Computed values

* water-solvated [Sn(HO2)2(OH)2(H2O)2] complex, octahedral, singlet, ligand bound by 2 O, protonated at O ×2; ligand, in any protonation state: peroxide: B3LYP-D4/C-PCM with no outer waters bond length from Sn to the ligand's O 2.092 Å, bond length from Sn to hydroxide 2.010 Å, shortest bond length from Sn to water 2.261 Å, longest bond length from Sn to water 2.274 Å